DFT results

Formula  Symmetry  Functional  E$_{form}$ [eV atom⁻¹]
GaGeP  #156  PET-OMat-S (machine-learned potential)  -0.24